Computed values

ScPt6Ag [P4/mmm]
functional: HSE06
bulk modulus K: 216 GPa

orthorhombic carbon ditelluride [Ibam, no. 72]
functional: optPBE-vdW
volume: 37 Å^3/atom

tetragonal K2LiAg3V2O8 [P-4, no. 81], (001)-plane biaxial strain: -2%
functional: r2SCAN
lattice strain perpendicular to the (001) planes: 4.507 %

MoReS4 [P-6m2]
functional: rMS-RPBEl
DOS within ~0.2 eV of EF: 0.519 states/eV per atom
DOS spin polarization near EF: 21.56 %
largest local spin magnetic moment μ_spin: 0.409 Bohr magnetons

hexagonal BrI [P63/mmc, no. 194]
functional: HSE06+D3(BJ)
remark: doubtful: it includes the strain energy of another functional's geometry
relative energy E_rel (reference: Cmcm structure): 559.6 meV atom⁻¹

rhombohedral InAsF6 [R-3, no. 148]
functional: rSCAN
remark: doubtful: it includes the strain energy of another functional's geometry
ΔHf: -2.3 eV/atom

orthorhombic lithium thiogallate [Amm2, no. 38]
functional: r2SCAN
calculated band gap: 0.6 eV
experimental value: LiGaS2 (Pna21): band gap = 4.15 eV

monoclinic NaHgSe [C2/m, no. 12], [001] axis strained uniaxially by +2%
functional: B3PW91
calculated band gap: 2.4 eV

V12Cu3Ni [I4/mmm], on the lattice of Ti12Cu3Ni
functional: LDA
DOS within ~0.4 eV of EF: 1.671 states/eV per atom

tetragonal Sr2Pt4AgAs3 [P-4m2, no. 115], using the Sr2Pt4AgSb3 cell parameters
functional: PBEsol
calculated band gap: 0.0 eV

NiAs-type IrSb
functional: r2SCAN
a-axis lattice constant: 4.028 Å
unit cell dimension c: 5.559 Å
mass per unit volume: 13.35 g/cm^3
average nearest-neighbor distance ⟨dNN⟩: 2.709 Å
shortest Ir nearest-neighbor distance: 2.709 Å
experimental value: a = 3.987, c = 5.521 Å (NiAs type)

TaWB [P4/mbm]
functional: HSE06
lowest zone-center optical phonon frequency (negative if imaginary): 98.12 1/cm